Within transition-state theory on optB88-vdW//r2SCAN+rVV10, the reaction [C11H19O2]* + MoCl5 → Cl* + [C11H19O2]MoCl4* at a full inhibitor layer of 2,2,6,6-tetramethyl-3,5-heptanedione (enol) (bound by Hthd + OH* → C11H19O2* + H2O; 1.4 per nm²), less one molecule per cell, on OH-terminated amorphous SiO2 (4.1 OH nm⁻²) (1.45 nm² supercell, gas pressure 10 Pa) (remark: not checked against measurements; from a constrained structure, not a true saddle; one patch of a glass that a learned potential made; the final products' energy is unknown; the slab has a lower form; with estimated vibrations) is found to have a log10 of the net rate per site in s⁻¹, ignoring competing reactions (250 °C) of -27.4, a log10 of the net rate per site in s⁻¹, ignoring competing reactions (400 °C) of -21.4 and a log10 of the net rate per site in s⁻¹, ignoring competing reactions (550 °C) of -17.6.